First-principles data

We ran r2SCAN+rVV10 on the etch step (*N)2(*NH)SiCl + HCl(g) → (*N)(*NH)SiCl2 + *NH (HCl breaking the Si-N back bond (to *N)) on β-Si3N4(0001) with 6.0 NH2 and 6.0 NH per nm² (1.50 nm² cell) and found that its zero-point energy difference, product minus isolated reactants is 0.13 eV.